Computed values

harmonic transition-state theory on optB88-vdW//rev-vdW-DF2 predicts that CH$_3$CH$_2$CH$_3$(ads) → CH$_3$CH$_2$CH$_2$(ads) + H(ads) on ε-TaN(10-11) (N termination) (remark: the same calculation in rev-vdW-DF2 missed its lab check on barriers) has a log₁₀ of the forward rate constant k$_f$ (s⁻¹) at 200 °C of 9.0, a log₁₀ of the forward rate constant k$_f$ (s⁻¹) at 300 °C of 9.7, a log₁₀ of the forward rate constant k$_f$ (s⁻¹) at 400 °C of 10.1, a common logarithm of the rate constant of the back reaction in s⁻¹ per site, at 300 °C and unit coverages of 2.0 and a log10 of the fraction of gas-phase collisions with the surface that lead to reaction at 300 °C of -0.3.